Simulation summary

Calculations on neutral antisite Ga on the Mn sublattice in GaMn₃Se₈V [R3m, rhombohedral] (vs. pure elements, 26 atoms/cell) with r2SCAN yield a defect formation energy of 0.69 eV.